Task: estimate the PBE0-1/3 result for Pt2SeSO8 [Amm2].
Answer: excess enthalpy over a mechanical mixture of Cmcm PtSeO<sub>4</sub> and Cmcm PtSO<sub>4</sub> 1.815 meV/atom

Q: What does PBE0-1/3 give for Pt<sub>4</sub>Se<sub>3</sub>SO<sub>16</sub> [Imm2, No. 44] (remark: doubtful: the cell and its end members may not have kept one structure)?
A: The excess enthalpy over a mechanical mixture of Cmcm PtSeO<sub>4</sub> and Cmcm PtSO<sub>4</sub> is 1.700 meV/atom.